Calculated properties

| Crystal | Space group | Theory | Result |
|---|---|---|---|
| Ba₂GdCu₃O₆ (barium gadolinium copper oxide) | No. 123 | HSE | IR intensity of the strongest mode (HSE06) 1842 km/mol per formula unit; HSE06 total integrated infrared absorption intensity per unit volume 39.01 km/mol per Å³; HSE06 IR intensity ratio I_max/ΣI 26 %; maximum phonon frequency ω_max at Γ (HSE06, no NAC) 636 cm^-1 |
| CuMg₂V₂O₈ (copper magnesium vanadium oxide) | No. 14 | HSE | IR intensity of the strongest mode (HSE06) 2165 km/mol per formula unit; HSE06 total integrated infrared absorption intensity per unit volume 75.16 km/mol per Å³; HSE06 IR intensity ratio I_max/ΣI 20 %; maximum phonon frequency ω_max at Γ (HSE06, no NAC) 970 cm^-1 |
| MgAlCrS₄ (magnesium aluminum chromium sulfide) | No. 62 | HSE | IR intensity of the strongest mode (HSE06) 435 km/mol per formula unit; HSE06 total integrated infrared absorption intensity per unit volume 22.62 km/mol per Å³; HSE06 IR intensity ratio I_max/ΣI 14 %; maximum phonon frequency ω_max at Γ (HSE06, no NAC) 498 cm^-1 |
| Cu3VO6 | Cmc21 | HSE | IR intensity of the strongest mode (HSE06) 1294 km/mol per formula unit; HSE06 total integrated infrared absorption intensity per unit volume 55.08 km/mol per Å³; HSE06 IR intensity ratio I_max/ΣI 18 % |
| Ni₂Mn₃O₈ (nickel manganese oxide) | No. 31 | HSE | IR intensity of the strongest mode (HSE06) 1434 km/mol per formula unit; HSE06 total integrated infrared absorption intensity per unit volume 87.63 km/mol per Å³; HSE06 IR intensity ratio I_max/ΣI 13 %; maximum phonon frequency ω_max at Γ (HSE06, no NAC) 762 cm^-1 |
| CuV(PO₄)₂ | No. 2 | HSE | IR intensity of the strongest mode (HSE06) 2962 km/mol per formula unit; HSE06 total integrated infrared absorption intensity per unit volume 105.84 km/mol per Å³; HSE06 IR intensity ratio I_max/ΣI 21 %; maximum phonon frequency ω_max at Γ (HSE06, no NAC) 1207 cm^-1 |